Computed values

N₃Nb₄ (I4/mmm, tetragonal), palladium-for-niobium substitution, lowest-energy inequivalent site
functional: RPBE on r2SCAN geometries
remark: not checked against measurements
solution energy of Pd relative to bulk Pd and bulk Nb: 2.38 eV

interstitial H in amorphous InGaZnO4 (cooled at 270 K/ps), 168-atom sample no. 7
functional: HSE06 (relaxed in HSE06) + transition-state theory with r2SCAN prefactors
remark: a learned potential made the glass; the activation energy is too high, to judge by measurements
log D (base 10, D in cm²/s) for the +1 charge state at 100 °C: -17.0
log D (base 10, D in cm²/s) for the +1 charge state at 200 °C: -13.6
log D (base 10, D in cm²/s) for the +1 charge state at 300 °C: -11.4
log D (base 10, D in cm²/s) for the +1 charge state at 400 °C: -9.8

O monovacancy close to the am-SiO₂/beta-Ga₂O₃(2̄01) heterointerface, site with 3 Ga nearest neighbours, 3.7 Å into β-Ga₂O₃ from interface 1
functional: HSE
remark: one site in one model; a nearby site is lower; a lower state of another sort isn't counted; not converged with the cell's size; this method missed its lab check
thermodynamic transition level ε(+2/0) relative to the β-Ga₂O₃ VBM: 2.61 eV
transition level below conduction band of β-Ga2O3 (+2/0): 1.58 eV
defect level (+2/0) above E_V of a-SiO₂: 3.45 eV
thermodynamic transition level (+2/0), energy below the conduction band minimum of amorphous SiO₂: 4.02 eV

amorphous indium gallium zinc oxide with an atomic ratio of In:Ga:Zn = 2:3:1, O atom (bonded to 2 In and 1 Ga; to 2 In, 1 Ga and 1 Zn without the defect; 3.72 Å from the defect) at interstitial H (charge -1; as a hydroxyl; nearest metals In at 2.6 Å, Ga at 2.8 Å, In at 2.9 Å, Ga at 3.0 Å and In at 3.1 Å)
functional: LAK on r2SCAN geometries
remark: such values missed their lab check; a learned potential made the glass; metals trap two of the electrons, and in HSE06 such forms are almost never as stable as charge +1; includes a lasting rearrangement of the glass
nuclear quadrupole coupling constant C_Q of ¹⁷O: 5.19 MHz

oxygen vacancy with an added fluorine atom near the interface of Al₂SiO₅ deposited on GaN(0001), GaN(0001̄)/a-Al₂SiO₅, N face, interface 2, distance 1.1 Å into a-Al₂SiO₅
functional: HSE
remark: one site in one model; a lower structure may be missing; not checked against measurements
E_B for F relative to F_i 2.7 Å into a-Al₂SiO₅ (E_F at GaN VBM, E_B > 0 bound): 1.87 eV
fluorine binding energy relative to the interstitial 2.7 Å inside amorphous Al₂SiO₅, with the Fermi level at the middle of the GaN band gap (positive if bound): 1.87 eV

CN₄Si₂ (Aea2, orthorhombic), copper-for-silicon substitution, at chemical potentials of 0 eV (Cu) and -2.98 eV (Si) with respect to the elemental reference phases
functional: r2SCAN with HSE06 band edges
remark: the host itself is unstable; the chemical potentials are unsure; an unsure finite-size correction; not checked against measurements
formation energy (charge +3, Fermi level at VBM): 3.85 eV
formation energy (charge -3, Fermi level at VBM): 13.47 eV

anatase TiO₂:In,Mo (2 In and 1 Mo at Ti sites, 16-formula-unit cell), most stable of the configurations tested, unstressed
functional: r2SCAN+rVV10
remark: this method missed its lab check; the rutile cell can't hold a distortion that may lower it; these methods wrongly put other TiO2 phases below rutile
total energy referenced to the rutile polymorph: 28.6 meV per formula unit

non-crystalline In-Ga oxide of metal composition In:Ga = 1:1, O atom (bonded to 2 In and 1 Ga; 3.70 Å from the defect) at an O vacancy holding one H (charge +1; as H on metal; the missing O was bonded to 1 In and 2 Ga; nearest metals Ga at 1.6 Å, In at 2.1 Å, Ga at 2.1 Å, In at 3.5 Å and Ga at 3.7 Å)
functional: LAK on r2SCAN geometries
remark: such values missed their lab check; a learned potential made the glass
nuclear quadrupole coupling constant C_Q of ¹⁷O: 3.95 MHz

first transition state in the aqueous cleavage of the Si-H bond of Si(OSiH3)(SiH3)2-H (a cluster model of silicon's native oxide) by OH⁻ with N(CH3)4⁺, 3 further explicit waters, etchant at 1 mol/L, its parts already together, associative path; at this point: Si-O forms and H transfer
functional: ωB97M-V/SMD//B3LYP-D4
Si-H Wiberg bond order (bond to the leaving group): 0.92
central Si atomic charge (IAO): 0.66 e
q_IAO(leaving H): -0.14 e
Si-O WBO (bond being formed): 0.13

cleavage of the Ge–Ge bond in the Ge cluster model GeH₂(GeH₃)-GeH₃ by aqueous OH⁻, 6 extra explicit H2O, [etchant] = 1 M, direct route, no adduct
functional: ωB97M-V/SMD//B3LYP-D4
remark: this method missed its lab check; no saddle was found, so a constrained structure stands in for it
electronic energy of the first transition state relative to the separated reactants (Ge-O forms and Ge-Ge breaks): 33.5 kJ/mol

a Ga vacancy near the interface of pseudomorphic Al0.5Ga0.5N on GaN(0001), 6.2 Å into the GaN from interface 1, the Ga face, (0001), of GaN against Al0.5Ga0.5N, at a site bonded to 4 N, Fermi level at the VBM of GaN, against α-Ga
functional: HSE
remark: one site in one model; the defect moves or rebonds away from this site; a hybrid's energy for a metal is a doubtful reference; not checked against measurements
formation energy for a defect charge of +4: 5.09 eV
formation energy for a defect charge of +3: 5.28 eV
formation energy for a defect charge of +2: 6.19 eV

HfZrO4 (Pc), Mg on Hf's site next to W on Hf's site, polar orthorhombic phase, Hf and Zr in alternate (001) planes, charge -1, spin 1/2, about C1 symmetry, nucleus: O with 1 W at 1.92 Å and 2 Zr at 2.11 to 2.19 Å, 1.92 Å from the atom with the most spin
functional: HSE
isotropic part of the ¹⁷O hyperfine tensor: 2.84 MHz
axial component of the ¹⁷O hyperfine tensor, (A∥ − A_iso)/2: -4.32 MHz
spin density integrated over the atom's Voronoi cell: 0.021 electrons
atomic p spin population ρ_p (PAW sphere): -0.001 electrons

lone lead (Pb) atom on free-standing monolayer h-BN with a six-atom vacancy cluster forming one ring
functional: HSE06+rVV10 on r2SCAN+rVV10 geometries
remark: the same calculation in r2SCAN+rVV10 missed its lab check
binding energy at the most stable site, relative to the free atom (positive = bound): 5.18 eV
E_TS − E_free atom for penetration through the sheet: -5.18 eV
energy at the most stable site relative to an adatom on the pristine sheet: -4.67 eV
ΔE_TS for passing through the sheet (ref. adatom on pristine sheet): -4.68 eV

hydroxylated monoclinic HfO₂(001) surface (7.6 bridging OH/nm²), N atom (in C12H29N3Ta; bonded to 2 C and Ta) of the adsorbed product of the step O-H* + Ta(NtBu)(NEt2)3 → O-Ta(NtBu)(NEt2)2* + HNEt2, adsorbed at a surface density of 0.95 × 10¹⁴ per cm²
functional: PBEsol ΔSCF on r2SCAN+rVV10 geometries
remark: its lab check passed, but had no case like this; the product may have lower forms
binding energy E_b of the nitrogen 1s level with respect to the vacuum level of the surface without adsorbates (calibrated to one measured line): 402.73 eV

a single Ta adatom on bare β-Si3N4(0001)
functional: GGA-PBEsol
remark: the same calculation in r2SCAN+rVV10 missed its lab check on metal adatoms; the surface is metastable, as it has a lower form
E_b of the adatom relative to the free atom (negative = bound): -9.403 eV

B1 PbSe, titanium at an interstitial site
functional: DD-RSH-CAM
remark: a lower state may be missing; spin-orbit coupling matters here, and is left out; less sure for a partly filled d or f shell; this method missed its lab check
transition level ε(3+/2+) measured from the VBM: 0.49 eV
transition level ε(3+/2+) measured down from the CBM: 0.04 eV

SiO₂(101) (α-cristobalite, 4.9 single silanols/nm²), band of the Si-O stretch of OH bonded to Si (mixed with the motion of the slab's own bonds; one mode per cell) at the reacting site before the step O-MoCl4* + H2S → O-MoCl3(SH)* + HCl (earlier: MoCl5 binds at O-H and loses Cl as HCl), computational cell 1.6 nm² in area
functional: GGA-PBEsol
average length of the stretching bonds: 1.640 Å

gas-phase dissociation PtCl2(tmeda) → PtCl2 + tmeda, tmeda: tetramethylethylenediamine
functional: B2GP-PLYP-D3(BJ)//ωB97X-D3(BJ)
remark: not checked against measurements
BDE at 0 K: 3.70 eV

C on Si's site near the interface of SiO2 on 4H-SiC(1-100), 0.3 Å into the 4H-SiC from interface 2, at a site bonded to 3 C + 1 O
functional: HSE
remark: one site in one model; a metastable level; this method missed its lab check; includes rebonding
Franck–Condon level for +1 → 0 above the valence band top of 4H-SiC: 1.66 eV
lattice relaxation energy following the vertical +1 → 0 transition: 1.48 eV
mass-weighted structural difference between the equilibrium geometries in charge states +1 and 0: 5.0 amu^½ Å

beta-Ga2O3 (C2/m), Li on Ga's site next to N on O's site, charge 0, spin 1/2, on the O site with 3 Ga at a mean 1.91 Å and the Ga site with 6 O at a mean 2.00 Å, about C1 symmetry, nucleus: N with 1 O at 1.36 Å and 2 Ga at 1.94 to 2.11 Å, part of the defect and with the most spin
functional: r2SCAN on HSE06 geometries
¹⁴N nuclear quadrupole coupling constant: -5.17 MHz
spin density integrated over the atom's Voronoi cell: 0.713 electrons

La₂O₃(0001) (hexagonal phase, clean surface), C atom (in C2H5S; bonded to 2 H, C and S) of reacted EtSH (split into C2H5S (on La) and H (on O)), adsorbed at a surface density of 0.83 × 10¹⁴ per cm²
functional: PBEsol ΔSCF on r2SCAN+rVV10 geometries
remark: its lab check passed, but had no case like this; other products may be lower; a little less sure, as it converged slowly
binding energy E_b of the carbon 1s level with respect to the vacuum level of the surface without adsorbates (calibrated to one measured line): 289.53 eV

bare α-Al2O3(0001), ligand transfer O* + BF3 → O-BF2* + F*, which hands F to a top Al atom (originally bonded to 3 O), 1.37 nm² cell
functional: r2SCAN+rVV10
remark: not checked against measurements
adsorption energy before reaction (negative if bound): -1.79 eV

CuAu-I ordered InGaAs2 (P-4m2), vacancy of As next to interstitial H, In and Ga in alternate (001) planes (the real alloy is mostly random), charge +2, C2v symmetry
functional: PBEsol at r2SCAN's lattice
remark: the structure may be metastable in r2SCAN
average distance between the defect H and its 2 neighbouring In atoms in a supercell of 64 lattice sites sampled at a single k-point: 2.008 Å

a free-standing (001) film of 6 cation layers cut from monoclinic (P21/c) ZrO2, 2×1 cell, bare, doped with 2 In for Zr and 1 O vacancy per 54 Å² cell, dopants in the second cation layer
functional: r2SCAN+rVV10
remark: this method missed its lab check; the doped film is only metastable with the dopants in the middle
ΔE_seg(In) relative to the middle of the film, < 0 if favorable: -0.280 eV per In

fluorite CaF₂, vacancy–oxygen defect pair (V_F–O_F), lowest formation energy configuration for each q
functional: DD-r2SCAN
remark: the supercell may bias an open shell's anisotropy; not checked against measurements
biaxial strain coefficient of the defect formation energy ((001) plane, tensile positive), lowest value over all orientations, charge state -1, Fermi energy at the valence-band edge: -60 meV/%
biaxial strain coefficient of the defect formation energy ((001) plane, tensile positive), highest value over all orientations, charge state -1, Fermi energy at the valence-band edge: -48 meV/%
strain derivative of the defect formation energy for uniaxial stress along [110] (tensile strain positive), charge state -1, E_F at the VBM, minimum over defect orientations: -19 meV/%
upper limit over orientations of the formation energy vs. tensile strain slope, uniaxial stress along [110], charge -1, Fermi energy at the valence band edge: -14 meV/%

non-crystalline In-Ga oxide of metal composition In:Ga = 1:5, Ga atom (bonded to 4 O at 1.82 to 1.87 Å) (the higher in coupling of 2 such), non-defective cell, melt-quench realization 3
functional: LAK on r2SCAN geometries
remark: such values missed their lab check; a learned potential made the glass
⁷¹Ga quadrupole coupling C_Q (eQV_zz/h): 12.5 MHz

interstitial Y in 42% H a-SiC:H, lowest-energy site per supercell, averaged over supercells
functional: PBEsol on r2SCAN geometries
remark: not checked against measurements; the glass is a bond-switching model; charge or spin leaves the guest in some cells
transition level ε(+/0) measured from the VBM: 1.57 eV

4H-CSi (P6₃mc, hexagonal), vanadium-for-silicon substitution paired with a scandium-for-silicon substitution, 4H polytype, charge +1, spin 1/2, on the quasi-cubic site of Si and the quasi-cubic site of Si, about C1 symmetry, nucleus: C with 4 Si at 1.90 to 1.95 Å and 1 Sc at 2.94 Å, 3.17 Å from the atom with the most spin
functional: r2SCAN on HSE06 geometries
remark: in a test radical the isotropic part was over 25% off the all-electron value
isotropic ¹³C hyperfine coupling constant: 7.42 MHz
axial component b of the carbon-13 hyperfine tensor (A∥ = a + 2b): 3.49 MHz

antiparallel bilayer of CdI2-type CaCl2 in AbC CbA stacking, atomic planes listed from the bottom, A/B/C for anions and a/b/c for cations
functional: DFT-LDA
remark: not checked against measurements
total energy relative to the AbC AcB stacking: 55.43 meV per unit cell
vdW gap d_vdW (atomic plane to atomic plane): 3.538 Å

W(110) with 0.5 ML O in threefold hollows, (2×1), recoil ejection of WO from the surface, kick along the outward normal to the group WO as a whole with ligands that it shared with its neighbours, which has 10 W-W and 2 O-W bonds to the surface and whose W lies 1.20 Å below the highest atom, 1.13 nm² cell at 0 K
functional: r2SCAN molecular dynamics
remark: this method missed its lab check on differences between elements' cohesive energies; the threshold for a recoil of one of its atoms alone could be quite different
threshold recoil energy (at which the W leaves as W): 10.5 eV

C (Fd-3m), Pd on C's site, net spin 2 μB at charge 0 and 3 μB at charge -1
functional: DD-r2SCAN
remark: the spin is unsure; such values missed their lab check
vertical emission energy for radiative electron capture at charge state 0: 1.81 eV
vertical optical ionization energy, electron to the conduction band, initial charge state -1: 2.23 eV
vertical photoluminescence energy for hole capture at charge -1: 3.36 eV
vertical absorption energy for exciting a valence band electron to the defect at charge 0: 3.77 eV

CH3CH2O adsorbed on Mo(110) precovered with 8.9 Cl per nm², 1.12 nm² cell
functional: rev-vdW-DF2
remark: this method missed its lab check on clean surfaces; the layer rearranges into a higher form than its reference, and a lower one may exist
reaction energy to form it from the gases CH₄, H₂O and H₂: 1.02 eV
adsorption energy relative to that on the clean surface (positive = destabilized): 1.18 eV